formula & space group & case & functional & remark & result \\
\hline
monoclinic Au1 In1 Ni1 Sn1 & C2/m & (010) surface plane, film 10.3 angstroms in thickness & vdW-DF-cx & - & D(E) averaged from about 0.2 eV below to about 0.2 eV above E$_{F}$ 0.541 states/eV per atom \\
Cu3AsS4 & I-42m & Pt substituting for As, 1 in 4 & rev-vdW-DF2 & - & D(E) averaged from about 0.4 eV below to about 0.4 eV above E$_{F}$ 0.342 states/eV per atom \\
monoclinic Nb5 Ru1 & C2/m & - & SG4 & - & D(E) averaged from about 0.4 eV below to about 0.4 eV above E$_{F}$ 0.820 states/eV per atom \\
orthorhombic Ag3 Al2 Au1 & Amm2 & - & MACE-MPA-0 (machine-learned potential) & - & volume per atom 16.8 Å3/atom \\
monoclinic Co6 Fe2 Pt1 & C2/m & - & DFT-PBEsol & - & D(E) averaged from about 0.4 eV below to about 0.4 eV above E$_{F}$ 1.128 states/eV per atom; spin polarization around the Fermi energy -44.48 %; largest local magnetic moment (spin contribution) 2.598 Bohr magnetons \\
YScSb2 & P-3m1 & neutral Y vacancy, 36-atom cell & DFT (LDA) & - & D(E) averaged from about 0.4 eV below to about 0.4 eV above E$_{F}$ 0.320 states/eV per atom \\
Yb3Pt4 & R-3 & Au substituting for Pt (site 1 of 3), 1 in 16 & SCAN+rVV10 & - & D(E) averaged from about 0.4 eV below to about 0.4 eV above E$_{F}$ 0.478 states/eV per atom \\
monoclinic In4 N5 Sc1 & Cm & neutral nitrogen interstitial, 30 atoms per supercell & OFR2 & - & calculated maximum gap around the Fermi energy 0.437 eV; calculated gap between the highest occupied and lowest unoccupied levels 0.000 eV \\
monoclinic Cs2 Se2 Sn1 Te2 Zn1 & C2 & - & WC & doubtful: it includes the strain energy of another functional's geometry & E$_{f}$ -0.70 eV atom⁻¹ \\
trigonal ruthenium(III) iodide & P$\bar{3}$1m & freestanding sheet, 2-layer & DFT-r2SCAN & - & vacuum work function 5.41 eV \\
tetragonal Au4 Pt1 Sc5 & P4/mmm & magnesium substitutional on scandium (site 2 of 3), 1 out of 20 & DFT-r2SCAN & - & energy of substitution 0.37 eV \\
hexagonal Br6 Cs1 Fr1 Mn2 & P$\bar{6}$m2 & - & LDA+U & not the ground state & calculated energy band gap 2.50 eV \\